Simulation summary

At the DFT-r2SCAN level, GaN (P63mc) with Sn on 2.78% of the N sites (1.2×10²¹ cm⁻³) (periodic array of neutral dopants, at the undoped r2SCAN lattice, no spin-orbit coupling) (remark: not checked against measurements) shows a calculated mean energy of the second-lowest minority-spin Sn p level in the gap (above the valence band edge) of 1.94 eV, a calculated bottom of the second-lowest minority-spin Sn p level in the gap (above the valence band edge) of 1.77 eV, a calculated top of the second-lowest minority-spin Sn p level in the gap (above the valence band edge) of 2.20 eV, a filling of the second-lowest minority-spin Sn p level in the gap of 31 % and a share on Sn of the second-lowest minority-spin Sn p level in the gap of 34 %.